First-principles data

GePt4Si2SnZr4 in Pm | r2SCAN (remark: doubtful) | electron effective mass: 1.07 mₑ
GaBr2 in Cm, on the lattice of GaI2 | HSE06 (remark: doubtful) | electron effective mass: 1.00 mₑ
Cr2O6ScV in R3 | LAK (remark: not the ground state; doubtful) | electron effective mass: 8.63 mₑ
As2Br3Fe2N3 in P1, at the lattice parameters of Fe2P2N3Br3 | LDA (remark: doubtful) | electron effective mass: 3.42 mₑ
Cu2MgCl4 in Aem2, at 2 GPa | GFN1-xTB (tight binding) | electron effective mass: 0.64 mₑ
C4H4FN3O in P2_1/c, at 2 GPa | SCAN | electron effective mass: 2.94 mₑ
Ge2H2S3 in R-3, +1.5% biaxial strain parallel to (0001), zero out-of-plane strain | r²SCAN+D3(BJ) | electron effective mass: 0.80 mₑ
C12H12Cl4N2Ni in P-1, at the lattice parameters of C12H12Cl4N2Pd | HSE06+D3(BJ) | electron effective mass: 1.13 mₑ
AgF2H in R-3m, (0001) in-plane biaxial strain of +2% | rSCAN | electron effective mass: 0.56 mₑ
polar orthorhombic zirconium oxide, +1.5% [010]/[100] shear strain | PBEsol (remark: doubtful) | electron effective mass: 1.79 mₑ
BaInO6SrV in F-43m | PBEsol | electron effective mass: 2.06 mₑ
PtF4 in I41md | r2SCAN (remark: doubtful: the cell's symmetry or starting geometry may have kept it from a lower structure) | electron effective mass: 4.89 mₑ
BiIn2LaO6 in P-6m2 | PBEsol | electron effective mass: 0.49 mₑ
titanite-type CaGe2O5 in C2/c, at 8 GPa | GLLB-SC | electron effective mass: 0.40 mₑ
indium tribromide, isolated sheet | PBEsol | electron effective mass: 0.58 mₑ
Ca3NP2Y in Immm | r²SCAN+rVV10 | electron effective mass: 0.29 mₑ